Calculated properties

a-As2Se3, reaction Se-Se + H2O → Se-OH + H-Se of one molecule with one Se-Se bond, bond length 2.31 Å at one typical site, Se under attack bonded to 1 Se and 1 As, leaving Se to 1 Se and 1 As, inclined 103° to the bond by PBE0-D3(BJ) on r2SCAN+rVV10 geometries (remark: the same calculation in r2SCAN+rVV10 missed its lab check on reaction energies; a learned potential made the glass) => energy of the product minus that of the free molecule plus the empty glass 1.12 eV
the reaction Mo(acac)* + O* → Mo* + CH3C(O)2CHC(CH3)O* on Mo(111), acac: acetylacetonate by r2SCAN+rVV10//rev-vdW-DF2 (remark: this method puts whole depositions too far uphill) => ΔE_rxn (species adsorbed separately) 0.67 eV